Simulation summary

amorphous In-Ga-O with In:Ga = 1:2, O atom (neighbours Ga at 1.83 Å (which has 4 O), Ga at 1.84 Å (4 O), In at 2.18 Å (2 O); 3.45 Å from the defect) at an O vacancy holding one H (charge -1; as H on metal; the missing O was bonded to 2 In and 1 Ga; nearest metals Ga at 1.6 Å, In at 2.4 Å, In at 2.5 Å, Ga at 3.2 Å and Ga at 3.4 Å) / LAK on r2SCAN geometries (remark: such values missed their lab check; a learned potential made the glass; metals trap two of the electrons, and in HSE06 such forms are almost never as stable as charge +1; includes a lasting rearrangement of the glass) / ¹⁷O C_Q: 5.16 MHz / quadrupolar asymmetry: 0.51
amorphous In-Ga-Zn oxide (In:Ga:Zn = 1:2:1), O atom (of a hydroxyl; neighbours Zn at 1.95 Å (which has 4 O), Zn at 1.95 Å (4 O), In at 2.64 Å (4 O); H at 0.979 Å; 0.98 Å from the defect) at interstitial H (charge -1; as a hydroxyl; nearest metals Zn at 2.3 Å, Zn at 2.4 Å, Ga at 2.6 Å, Zn at 2.8 Å and Ga at 3.1 Å) / HSE06 on r2SCAN geometries (remark: such values missed their lab check; a learned potential made the glass; metals trap two of the electrons, and in HSE06 such forms are almost never as stable as charge +1; the sign means little, as η is near 1) / ¹⁷O C_Q: 6.06 MHz / quadrupolar asymmetry: 0.79
amorphous In-Ga oxide (In:Ga = 2:1), O atom (bonded to 2 In and 2 Ga at 1.98 to 2.27 Å), defect-free, quenched sample 6 / DFT-r2SCAN (remark: such values missed their lab check; a learned potential made the glass) / ¹⁷O C_Q: 1.96 MHz / quadrupolar asymmetry: 0.33
amorphous Ga-Zn oxide (Ga:Zn = 1:2), O atom (bonded to 3 Ga; 2.96 Å from the defect) at an O vacancy with one H 3.8 Å away (charge -1; as H on metal; the missing O was bonded to 2 Ga and 1 Zn; the metals nearest to the vacant site are Zn at 1.7 Å, Ga at 1.8 Å, Zn at 2.1 Å, Zn at 2.4 Å and Zn at 2.8 Å) / DFT-r2SCAN (remark: such values missed their lab check; a learned potential made the glass; metals trap two of the electrons, and in HSE06 such forms are almost never as stable as charge +1) / ¹⁷O C_Q: 6.01 MHz / quadrupolar asymmetry: 0.43
amorphous In-Zn-O with In:Zn = 5:1, O atom (bonded to 3 In; 3.98 Å from the defect) at interstitial H (charge -1; as a hydroxyl; nearest metals Zn at 2.5 Å, In at 2.6 Å, In at 2.6 Å, In at 2.7 Å and In at 3.1 Å) / HSE06 on r2SCAN geometries (remark: such values missed their lab check; a learned potential made the glass; it may ionize in a larger cell; metals trap two of the electrons, and in HSE06 such forms are almost never as stable as charge +1; includes a lasting rearrangement of the glass) / ¹⁷O C_Q: 5.56 MHz
amorphous Ga2O3, O atom (bonded to 2 Ga; to 3 Ga without the defect; 2.84 Å from the defect) at an O vacancy (charge 0; the missing O was bonded to 3 Ga; nearest metals Ga at 1.4 Å, Ga at 1.7 Å, Ga at 2.3 Å, Ga at 3.3 Å and Ga at 3.4 Å) / LAK on r2SCAN geometries (remark: such values missed their lab check; a learned potential made the glass; includes a lasting rearrangement of the glass) / ¹⁷O C_Q: 5.46 MHz
amorphous InGaZnO4 (cooled at 3 K/ps), O atom (bonded to 1 In and 3 Zn; 3.78 Å from the defect) at an O vacancy (charge 0; the missing O was bonded to 2 In and 2 Zn; nearest metals In at 1.9 Å, In at 1.9 Å, Zn at 2.2 Å, Zn at 2.3 Å and Ga at 3.4 Å) / HSE06 on r2SCAN geometries (remark: such values missed their lab check; a learned potential made the glass) / ¹⁷O C_Q: -3.19 MHz
amorphous In-Ga-Zn oxide (In:Ga:Zn = 1:4:1), O atom (bonded to 1 In and 2 Ga; 3.48 Å from the defect) at an O vacancy (charge +2; the missing O was bonded to 2 Ga and 1 Zn; nearest metals Ga at 2.0 Å, Ga at 2.3 Å, Ga at 2.6 Å, Zn at 2.7 Å and In at 3.4 Å) / LAK on r2SCAN geometries (remark: such values missed their lab check; a learned potential made the glass; includes a lasting rearrangement of the glass) / ¹⁷O C_Q: 5.13 MHz
amorphous Ga-Zn-O with Ga:Zn = 2:1, O atom (bonded to 2 Ga and 1 Zn at 1.81 to 2.06 Å), defect-free quenched configuration #8 / DFT-r2SCAN (remark: such values missed their lab check; a learned potential made the glass) / ¹⁷O C_Q: 4.93 MHz / quadrupolar asymmetry: 0.78
amorphous In-Ga-Zn-O (In:Ga:Zn = 1:3:6), O atom (bonded to 1 In and 3 Zn; 2.56 Å from the defect) at an O vacancy (charge +2; the missing O was bonded to 1 Ga and 3 Zn; nearest metals Zn at 2.3 Å, Zn at 2.5 Å, Zn at 2.6 Å, Ga at 2.8 Å and Zn at 3.2 Å) / DFT-r2SCAN (remark: such values missed their lab check; a learned potential made the glass; includes a lasting rearrangement of the glass) / ¹⁷O C_Q: -1.56 MHz / quadrupolar asymmetry: 0.17
amorphous In-Ga oxide (In:Ga = 1:5), O atom (bonded to 1 In and 2 Ga; 2.66 Å from the defect) at interstitial H (charge -1; as H on metal; nearest metals Ga at 1.5 Å, In at 2.2 Å, Ga at 2.7 Å, Ga at 3.1 Å and Ga at 3.2 Å) / DFT-r2SCAN (remark: such values missed their lab check; a learned potential made the glass; usually not the lowest form at this charge) / ¹⁷O C_Q: 4.69 MHz / quadrupolar asymmetry: 0.28
amorphous In-Ga-Zn oxide (In:Ga:Zn = 10:1:1), O atom (bonded to 1 In and 3 Zn; 3.29 Å from the defect) at an O vacancy holding one H (charge -1; as H on metal; the missing O was bonded to 3 In and 1 Zn; nearest metals In at 2.1 Å, In at 2.1 Å, Zn at 2.2 Å, In at 2.6 Å and Zn at 3.7 Å) / HSE06 on r2SCAN geometries (remark: such values missed their lab check; a learned potential made the glass; it may ionize in a larger cell; metals trap two of the electrons, and in HSE06 such forms are almost never as stable as charge +1; the sign means little, as η is near 1) / ¹⁷O C_Q: -1.87 MHz
amorphous In-Zn-O with In:Zn = 1:2, O atom (bonded to 1 In and 3 Zn; 2.73 Å from the defect) at an O vacancy holding one H (charge -1; as H on metal; the missing O was bonded to 2 In and 2 Zn; nearest metals Zn at 1.9 Å, In at 2.1 Å, In at 2.3 Å, Zn at 2.7 Å and Zn at 3.2 Å) / HSE06 on r2SCAN geometries (remark: such values missed their lab check; a learned potential made the glass; it may ionize in a larger cell; metals trap two of the electrons, and in HSE06 such forms are almost never as stable as charge +1) / ¹⁷O C_Q: 1.64 MHz
amorphous Ga-Zn-O with Ga:Zn = 5:1, O atom (bonded to 2 Ga and 1 Zn; 2.94 Å from the defect) at an O vacancy holding one H (charge +1; as H on metal; the missing O was bonded to 3 Ga; nearest metals Ga at 1.8 Å, Ga at 2.1 Å, Ga at 2.9 Å, Ga at 3.1 Å and Ga at 3.7 Å) / LAK on r2SCAN geometries (remark: such values missed their lab check; a learned potential made the glass; includes a lasting rearrangement of the glass) / ¹⁷O C_Q: 5.21 MHz
amorphous In-Ga-Zn oxide (In:Ga:Zn = 1:1:2), O atom (bonded to 4 Zn; 2.64 Å from the defect) at an O vacancy (charge +2; the missing O was bonded to 4 Zn; nearest metals Zn at 1.9 Å, Zn at 2.2 Å, Zn at 2.4 Å, Zn at 2.7 Å and Zn at 2.9 Å) / DFT-r2SCAN (remark: such values missed their lab check; a learned potential made the glass) / ¹⁷O C_Q: -1.76 MHz / quadrupolar asymmetry: 0.87
amorphous In-Ga-Zn-O (In:Ga:Zn = 3:2:1), O atom (bonded to 2 In, 1 Ga and 1 Zn at 1.87 to 2.23 Å), defect-free quenched configuration #5 / DFT-r2SCAN (remark: such values missed their lab check; a learned potential made the glass) / ¹⁷O C_Q: -2.88 MHz / quadrupolar asymmetry: 0.53
amorphous In-Ga-Zn-O (In:Ga:Zn = 1:3:2), O atom (bonded to 1 In and 2 Ga; 2.83 Å from the defect) at interstitial H (charge -1; as H on metal; nearest metals Ga at 1.6 Å, Zn at 1.8 Å, Ga at 3.1 Å, In at 3.2 Å and Ga at 3.3 Å) / LAK on r2SCAN geometries (remark: such values missed their lab check; a learned potential made the glass; usually not the lowest form at this charge) / ¹⁷O C_Q: 4.75 MHz
amorphous In-Zn oxide (In:Zn = 2:1), O atom (bonded to 3 In and 1 Zn; 3.57 Å from the defect) at an O vacancy (charge 0; the missing O was bonded to 1 In and 3 Zn; nearest metals Zn at 1.9 Å, In at 2.2 Å, Zn at 2.3 Å, Zn at 2.3 Å and In at 3.3 Å) / DFT-r2SCAN (remark: such values missed their lab check; a learned potential made the glass; includes a lasting rearrangement of the glass; the sign means little, as η is near 1) / ¹⁷O C_Q: -1.32 MHz / quadrupolar asymmetry: 0.96
amorphous Ga-Zn oxide (Ga:Zn = 1:5), O atom (bonded to 2 Ga and 1 Zn; 3.46 Å from the defect) at an O vacancy (charge +2; the missing O was bonded to 2 Ga and 1 Zn; nearest metals Ga at 1.9 Å, Zn at 2.2 Å, Zn at 3.3 Å, Zn at 3.5 Å and Zn at 3.5 Å) / DFT-r2SCAN (remark: such values missed their lab check; a learned potential made the glass; includes a lasting rearrangement of the glass) / ¹⁷O C_Q: 5.37 MHz / quadrupolar asymmetry: 0.46
amorphous In-Ga-O with In:Ga = 3:1, O atom (bonded to 3 In and 1 Ga; 2.73 Å from the defect) at two interstitial H from a split H2 (charge 0; as one H on metal and a hydroxyl; the metals nearest to either H are In at 1.9 Å, In at 2.4 Å, Ga at 2.4 Å, In at 2.5 Å and In at 2.9 Å) / HSE06 on r2SCAN geometries (remark: such values missed their lab check; a learned potential made the glass) / ¹⁷O C_Q: -2.45 MHz
amorphous In-Ga-Zn oxide (In:Ga:Zn = 3:1:1), O atom (bonded to 2 In, 1 Ga and 1 Zn; 3.48 Å from the defect) at an O vacancy (charge 0; the missing O was bonded to 1 In and 2 Ga; nearest metals In at 1.4 Å, Ga at 1.8 Å, Ga at 2.3 Å, In at 3.5 Å and In at 3.5 Å) / DFT-r2SCAN (remark: such values missed their lab check; a learned potential made the glass; it may ionize in a larger cell) / ¹⁷O C_Q: 3.16 MHz / quadrupolar asymmetry: 0.68
amorphous In-Ga-Zn-O (In:Ga:Zn = 2:1:3), O atom (neighbours Zn at 1.90 Å (which has 2 O), Zn at 1.96 Å (4 O), Zn at 2.03 Å (5 O), Zn at 2.08 Å (4 O); 2.83 Å from the defect) at an O vacancy (charge 0; the missing O was bonded to 1 In and 2 Zn; nearest metals Zn at 1.2 Å, In at 1.8 Å, Zn at 2.5 Å, Zn at 3.3 Å and Zn at 3.3 Å) / HSE06 on r2SCAN geometries (remark: such values missed their lab check; a learned potential made the glass) / ¹⁷O C_Q: 1.69 MHz / quadrupolar asymmetry: 0.46
amorphous In-Ga-Zn oxide (In:Ga:Zn = 2:1:1), O atom (bonded to 2 In and 2 Ga; to 2 In and 1 Ga without the defect; 2.93 Å from the defect) at an O vacancy with one H 2.9 Å away (charge -1; as H on metal; the missing O was bonded to 2 In, 1 Ga and 1 Zn; the metals nearest to the vacant site are Ga at 1.6 Å, In at 1.9 Å, Zn at 2.3 Å, In at 2.3 Å and Zn at 3.0 Å) / LAK on r2SCAN geometries (remark: such values missed their lab check; a learned potential made the glass; it may ionize in a larger cell; metals trap two of the electrons, and in HSE06 such forms are almost never as stable as charge +1) / ¹⁷O C_Q: -2.12 MHz
amorphous In-Ga-Zn-O (In:Ga:Zn = 2:1:2), O atom (bonded to 1 In, 1 Ga and 1 Zn at 1.84 to 2.17 Å), defect-free quenched configuration #6 / DFT-r2SCAN (remark: such values missed their lab check; a learned potential made the glass) / ¹⁷O C_Q: 4.74 MHz / quadrupolar asymmetry: 0.39